Calculated properties

With PBE0-D3(BJ)//ωB97X-D3(BJ), we obtain for gaseous CHF2I (name: difluoroiodomethane) an IP_vert of 10.11 eV and an adiabatic ionisation energy of 9.81 eV. Calculations on Y on Cd's site in wurtzite CdS (space group P63mc) (in the growth that favours it most, with chemical potentials relative to the elements of -3.72 eV for Y and 0 eV for Cd) with r²SCAN+rVV10 with HSE06 band edges (remark: not checked against measurements) yield a ΔE$_f$(q = +1) with the Fermi energy at the VBM of -0.82 eV and a formation energy with the Fermi level at midgap of 0.29 eV. Calculations on a Si dangling bond (backed by two Ge and one O) with added O near the interface of HfO2/SiO2 on Si0.75Ge0.25(001) strained to Si (depth 0.4 Å in Si$_{0.75}$Ge$_{0.25}$, interface 4 = lower (001) Si$_{0.75}$Ge$_{0.25}$ face meeting SiO$_2$) with HSE06 (remark: one site in one model) yield a total spin magnetisation in charge state 0 of 1 μ_B, a shortest bond length of the O atom, to Si, charge state 0 of 1.531 Å, an IAO charge on the oxygen atom (q = 0) of -0.92 e and a maximum Hirshfeld spin moment on a single atom (Ge), charge state 0 of 0.11 μ_B. Calculations on the reaction Ru(tmm)(CO)3 → Ru(tmm)(CO)2* + CO* (Ru(tmm)(CO)3 = tricarbonyl(trimethylenemethane)ruthenium) at a full inhibitor layer of aniline (bound by aniline → C6H6N* + H*; 2.7 per nm²), less one molecule per cell, on adsorbate-free (010) face of NiSi (Miller indices referred to the Pnma cell with b shortest) (A = 1.13 nm² per cell) with rev-vdW-DF2//r²SCAN+rVV10 (remark: not checked against measurements; other bonds change too; the slab has a lower form) yield an adsorbed-product state energy with respect to the isolated reactants of -1.13 eV. Calculations on a free-standing (100) film of 8 cation layers cut from polar orthorhombic (Pmn21) HfO2 (indexed on a 3.4 × 5.1 × 3.8 Å cell, bare) with HSE06 on r²SCAN+rVV10 geometries (remark: not checked against measurements; the k-mesh can miss a band edge) yield a bulk-referenced electron affinity (average of the two surfaces) of 0.98 eV. Calculations on low-density amorphous InGaZnO$_4$ (mass density 4.75 g/cm³) containing an O_i defect with r²SCAN (remark: a learned potential made the glass; not checked against measurements, and a related check on crystals missed) yield a standard deviation of the ε(0/-2) transition level across defect sites of 0.16 eV and a site-to-site standard deviation of the charge transition level ε(0/-2) relative to the VBM of 0.24 eV. Calculations on the gas-phase abstraction Ru(C2H5)Cp(CO)2 + NH2 → Ru(C2H4)Cp(CO)2 + NH3 with transition-state theory with Eckart tunneling on r²SCAN-D4//ωB97X-D3(BJ) (remark: not checked against measurements) yield a log10 of the bimolecular rate constant in cm³/(molecule·s) at 100 °C (high-pressure limit) of -13.5, a log10 of the bimolecular rate constant in cm³/(molecule·s) at 200 °C (high-pressure limit) of -13.5, a log10 of the bimolecular rate constant in cm³/(molecule·s) at 300 °C (high-pressure limit) of -13.4 and a log10 of the bimolecular rate constant in cm³/(molecule·s) at 400 °C (high-pressure limit) of -13.4. Calculations on tetragonal Lu-Ni-In compound Lu$_2$Ni$_2$In (space group P4/mbm, tetragonal) (cell and coordinates from the r²SCAN meta-GGA) with PBEsol yield an average carrier speed at the Fermi level of 4.63 ×10⁵ m/s. Calculations on wurtzite Al0.75Sc0.25N with Hf on 6.25% of the cation sites and compensating vacancies on 2.08% of the cation sites (stress-free, one quasi-random Al32Sc12Hf3N48 cell) with LDA (remark: not checked against measurements) yield a unit-cell edge length a of 3.258 Å and a lattice constant c of 4.851 Å. With LC-ωPBE-D3(BJ)/SMD//B3LYP-D4 with no outer waters, we obtain for the aqueous conversion of [Ge(HPO4)(OH)3]⁻ (tetrahedral, singlet, ligand bound by 1 phosphoryl O, protonated at phosphoryl O) to [Ge(H2PO4)(OH)4]⁻ (trigonal bipyramidal, singlet, ligand bound by 1 phosphoryl O, protonated at phosphoryl O ×2) (balanced by liquid water; ligand, in any protonation state: phosphate) (remark: not checked against measurements) a standard free energy change ΔG° at 25 °C of 7.8 kJ mol⁻¹. With rev-vdW-DF2, we obtain for CH$_3$CH(CH$_3$)NCCHNC(CH$_3$)CH$_3$(ads) → CH$_3$CH(CH$_3$)NCCHN(ads) + CH$_3$CCH$_3$(ads) on mixed-terminated (Co/Si) CoSi(100) (remark: not checked against measurements) an energy change of the surface reaction, each species adsorbed on its own of 0.17 eV. With HSE06 on r²SCAN+rVV10 geometries, we obtain for rock-salt AlN co-doped with 12.5 at.% B and 12.5 at.% Y (cation basis) (no applied stress, one SQS realization with cell contents Al$_{36}$B$_6$Y$_6$N$_{48}$) (remark: the same calculation in r2SCAN+rVV10 missed its lab check) an E − E$_{wz}$ of 303.6 meV per formula unit. With r²SCAN+rVV10, we obtain for monoclinic (P21/c) ZrO2 with Gd on 6.25% of the cation sites, Ge on 3.12% of the cation sites and compensating vacancies on 1.56% of the O sites (stress-free, one quasi-random Zr29Gd2GeO63 cell) a density ρ of 5.908 g cm⁻³ and an effective frequency of the polar phonons of 341 cm-1. Calculations on P at the Hf position (P$_{\mathrm{Hf}}$) in tetragonal hafnium orthosilicate (HfSiO$_4$) (space group I4$_1$/amd, tetragonal) with HSE06 (remark: a charge may not be stable; the host's gap may be too narrow; this method missed its lab check) yield a (-/2-) level relative to the valence band maximum of 6.27 eV, a (-/2-) level's depth below the conduction band minimum of 0.95 eV, a (2-/3-) level relative to the valence band maximum of 6.40 eV and a (2-/3-) level's depth below the conduction band minimum of 0.81 eV. With PBEsol, we obtain for adsorbed Cl* on the (0001) facet of hexagonal ruthenium metal (Ru) (space group P6$_3$/mmc, hexagonal) (Cl in a mid-terrace hcp site, bound to 3 terrace Ru atoms, one Cl per 8.1 Å of step, close-packed A step (square microfacet), unreconstructed vicinal (01$\bar{1}$9) surface, alternating A and B steps, mean terrace width 10.5 Å) a height h above the ideal (unrelaxed) terrace of 1.82 Å and a nearest Cl–Ru separation of 2.42 Å. Calculations on the reaction AlH2(iPr-amd)* → AlH2* + iPr-amd* on Cu(111) (iPr-amd: N,N'-diisopropylacetamidinate) with harmonic transition-state theory on RPBE//rev-vdW-DF2 (remark: only an estimate, as no saddle converged) yield a log10 of the forward rate constant in s⁻¹ at 200 °C of -20.1, a log10 of the forward rate constant in s⁻¹ at 300 °C of -14.7, a log10 of the forward rate constant in s⁻¹ at 400 °C of -10.9, a base-10 logarithm of the per-site reverse rate constant in s⁻¹ at 300 °C and unit coverages of 3.4 and a log10 of the fraction of gas-phase collisions with the surface that lead to reaction at 300 °C of -28.8. With r²SCAN with semicore states, we obtain for an O atom (bonded to 1 In, 2 Ga and 1 Zn at 1.88 to 2.30 Å) in amorphous In-Ga-Zn oxide (In:Ga:Zn = 2:2:1) (defect-free, quenched sample 6) (remark: such values missed their lab check; a learned potential made the glass) a C_Q (e²qQ/h) of ¹⁷O of 4.62 MHz. With PBE0-D3(BJ), we obtain for the gas-phase reaction AlH2(NHMe) → AlH2 + NHMe an Al-L bond length in the reactant (L = leaving ligand, bound through N) of 1.767 Å, a total Wiberg-Mayer bond index to the leaving ligand of 1.01, a relaxed force constant of the cleaved bond, before cleavage of 394 N/m, a total Bader charge of the departing ligand in the reactant complex of -0.79 e and an electronic dissociation energy with fragments kept at their geometries in the reactant of 425 kJ mol⁻¹. With rev-vdW-DF2, we obtain for a vacancy of B in free-standing monolayer h-BN (remark: the conduction band edge is a weakly bound state; such values missed their lab check) a (0/-) level's depth below the conduction band minimum of 3.06 eV and a (-/2-) level's depth below the conduction band minimum of -0.74 eV. With scalar-relativistic r²SCAN, we obtain for a neutral Mo atom interacting with a neutral Xe atom in vacuum (energetically most favorable electronic state identified) an energy spacing of the two most stable electronic configurations identified at an interatomic distance of 1.3 Å of 0.18 eV, an energy spacing of the two most stable electronic configurations identified at an interatomic distance of 1.4 Å of 0.03 eV, an energy spacing of the two most stable electronic configurations identified at an interatomic distance of 1.5 Å of 0.48 eV, an energy spacing of the two most stable electronic configurations identified at an interatomic distance of 1.6 Å of 0.91 eV, an energy spacing of the two most stable electronic configurations identified at an interatomic distance of 1.8 Å of 0.96 eV and an energy spacing of the two most stable electronic configurations identified at an interatomic distance of 2 Å of 0.55 eV. With HSE06, we obtain for Y on Mg's site in rutile MgF2 (space group P42/mnm) (remark: this method missed its lab check on levels) a zero-phonon line for hole capture in charge state 0 of 8.75 eV, a d$_{FC}$ (hole capture, initial charge state 0) of 1.47 eV, a mean phonon energy ħω for hole capture at q = 0 of 58 meV, a lower-bound Huang-Rhys factor for capture of a hole by the defect with charge 0 of 25.6, a classical barrier for nonradiative hole capture in charge state 0 of 9.00 eV and a luminescence band maximum for radiative capture of a hole by the defect with charge 0 of 7.28 eV. With CCSD(T)//ωB97X-D3(BJ), we obtain for the gas-phase dissociative ionization e⁻ + In(allyl)Me → InMe⁺ + allyl + 2 e⁻ (remark: not checked against measurements) a thermodynamic threshold energy at 0 K of 7.93 eV. With scalar-relativistic Hartree-Fock, we obtain for an isolated pair of neutral Li and Zr atoms (lowest electronic state found, relative to the separate atoms) (remark: not checked against measurements) an E$_{int}$ at R = 0.35 Å of 772.6 eV, an E$_{int}$ at R = 0.4 Å of 558.9 eV, an E$_{int}$ at R = 0.45 Å of 409.1 eV, an E$_{int}$ at R = 0.5 Å of 304.5 eV, an E$_{int}$ at R = 0.6 Å of 178.4 eV and an E$_{int}$ at R = 0.7 Å of 111.9 eV. With r²SCAN+rVV10, we obtain for an unsupported 5-cation-layer Hf$_{0.5}$Zr$_{0.5}$O$_2$ (101) slab cleaved from the tetragonal P42/nmc phase (indexed on a 3.6 × 3.6 × 5.2 Å cell, Hf and Zr in alternate planes, in-plane lattice relaxed, with areas as cut, bare) (remark: this method missed its lab check) a relative change in interlayer spacing from the bulk value for cation layers 1 and 2 (layer 1 at the face with the higher vacuum level) of 2.6 %, a relative change in interlayer spacing from the bulk value for cation layers 2 and 3 (layer 1 at the face with the higher vacuum level) of 4.9 %, a relative change in interlayer spacing from the bulk value for cation layers 3 and 4 (layer 1 at the face with the higher vacuum level) of 4.9 % and a relative change in interlayer spacing from the bulk value for cation layers 4 and 5 (layer 1 at the face with the higher vacuum level) of 2.1 %. With DD-r²SCAN, we obtain for an interstitial Ti atom (Ti$_{\mathrm{i}}$) in 4H-silicon carbide (net magnetization 1 μB (q = +3), 2 μB (q = +2)) a (3+/2+) level relative to the valence band maximum of 0.79 eV and a (3+/2+) level's depth below the conduction band minimum of 2.71 eV. With HSE06 on r²SCAN geometries, we obtain for Mg-doped GaAs (F-43m, 8.1×10²⁰ cm⁻³, 3.7% of Ga sites substituted) (periodic dopants in charge state q = 0, undoped lattice parameters from r2SCAN, w/o SOC) (remark: not checked against measurements) an ε$_v$ − ε$_F$ of 0.249 eV and a depth of the Fermi level below the CBM of 1.538 eV. With LAK on r²SCAN geometries, we obtain for an O atom (bonded to 1 In, 1 Ga and 1 Zn at 1.82 to 2.25 Å) in amorphous phase of In-Ga-Zn-O with 3:1:2 cation stoichiometry (undefected host, quenched structure no. 4) (remark: such values missed their lab check; a learned potential made the glass) a C_Q (e²qQ/h) of ¹⁷O of 4.89 MHz. Calculations on the aqueous conversion of [Ru(NH2OH)(OH)(H2O)4]²⁺ (octahedral, doublet, ligand bound by 1 amine N, protonated at O on N) to [Ru(NH2OH)(OH)(H2O)4]²⁺ (octahedral, doublet, ligand bound by 1 O on N, protonated at amine N) (ligand, in any protonation state: hydroxylamine) with LC-ωPBE-D3(BJ)/SMD//B3LYP-D4 with no outer waters (remark: not checked against measurements) yield a standard free energy change ΔG° at 25 °C of 7.3 kJ mol⁻¹. Calculations on ZrO$_2$:Sc (Pca2₁, 6.25% cation-site substitution, 1.56% of O sites vacant for charge balance) ((001)-oriented film, ε = 0% (biaxial), one Zr$_{30}$Sc$_2$O$_{63}$ special quasirandom structure, monodomain, x1 along the long cell axis, x3 along P referenced to fluorite) with r²SCAN+rVV10 (remark: not checked against measurements) yield an elastic modulus C44 of 81 GPa, an elastic modulus C55 of 82 GPa and an elastic modulus C66 of 115 GPa. Calculations on the nitrogen-on-oxygen substitutional defect in amorphous indium-gallium-zinc oxide (In:Ga:Zn molar ratio of 1:1:2) (first coordination shell of the O site before defect formation: Ga 1.92 Å, Zn 1.94 Å, Zn 2.03 Å, In 2.20 Å) with r²SCAN (remark: a learned potential made the glass; not checked against measurements, and a related check on crystals missed; one site in one model) yield a reaction energy for filling the oxygen vacancy with ½N$_2$ (charge state 0 → -1, Fermi level at the CBM, negative if favorable) of 0.19 eV and a reaction energy for filling the oxygen vacancy with ½N$_2$ (charge state +2 → -1, Fermi level at the CBM, negative if favorable) of 0.61 eV. With PBEsol + dilute-defect thermodynamics with r²SCAN vibrations, we obtain for Zr vacancy in Al3Zr (space group Pm-3m) (remark: the same calculation in r2SCAN missed its lab check on diffusion in compounds) a log10 c$_{eq}$ (per lattice site) at 400 °C, stoichiometric composition of -5.9, a base-10 logarithm of the equilibrium number of defects per lattice site at 400 °C in off-stoichiometric material with 0.2 at.% excess aluminum of -2.6 and a base-10 logarithm of the equilibrium number of defects per lattice site at 400 °C in off-stoichiometric material with 0.2 at.% excess zirconium of -8.5. With r²SCAN on r²SCAN+rVV10 geometries, we obtain for a substrate-free HfO$_2$ film 6 cation layers thick, cut parallel to the ($\bar{1}$11) plane of the monoclinic P21/c crystal (bare, doped with 1 Ta for Hf and 1 N for O per 44 Å² cell, dopants in the second cation layer) (remark: not checked against measurements) a solution energy (taking up monoclinic TaON and giving off monoclinic HfO2) of 0.278 eV per Ta and a change in vacuum-level offset upon doping (face nearer the dopants minus far face) of 0.14 eV.